Calculations on the H$_\text{i}$–Si$_\text{Hf}$ center in monoclinic hafnium dioxide (space group P2$_{1}$/c) (charge +1, C1 symmetry, local vibrational mode: the 3rd highest of 6, mainly a stretch of O-Si) with PBEsol at r2SCAN's lattice (remark: its lab check passed, but had no case like this) yield a harmonic frequency ω of 921 1/cm. With r2SCAN+rVV10, we obtain for a gain peak (mostly the rock of CH3 bonded to N; the lower in wavenumber of 2 such) in the infrared difference spectrum (after less before, reacting groups only, field normal to the surface, 20 cm-1 line width) of the step O-H* + SiMe2(NMe2)2 → O-SiMe(NMe2)2* + CH4 on amorphous SiO2 with 4.1 OH per nm² (1.5 nm² cell) (remark: such values missed their lab check in r2SCAN+rVV10; one small patch, and a learned potential made the glass; the product may have lower forms) a harmonic frequency ω of 1154 1/cm. With r2SCAN+rVV10, we obtain for a loss peak (mostly the Si-H stretch of SiH bonded to three Si) in the infrared difference spectrum (after less before, reacting groups only, field normal to the surface, 20 cm-1 line width) of the step Si-H* + HfCl4 → Si-HfCl3* + HCl on hydrogen-terminated silicon (111) with one hydrogen atom on every surface atom (1.2 nm² surface cell) (remark: the product may have lower forms) a harmonic frequency ω of 2143 1/cm. Calculations on the band of the Ge-O stretch of OH bonded to Ge (one mode per cell) at the reacting site after the step O-H* + Hf(NEtMe)4 → O-Hf(NEtMe)3* + HNEtMe on OH/H-terminated Ge(100)-(2×1) (one of each per dimer, all OH on the same side of the dimer row) (1.3 nm² surface cell) with GGA-PBEsol (remark: the product may have lower forms) yield a harmonic frequency ω of 656 1/cm.